Computed values

Sm5Ag2Sb (I4/mcm), (112) surface; r2SCAN+rVV10; surface energy 1.21 J/m²
trigonal O6 Te1 Ti1 Zn1 (No. 149); r²SCAN; electronic permittivity by r2SCAN 4.71
scheelite SrWO4 (I41/a); r2SCAN+rVV10; volume 14.4 Å³ per atom
TlVTeO6 (P-31c); r²SCAN; density 5.72 g/cm³; energy above competing phases 71 meV/atom; cohesive energy 4.45 eV/atom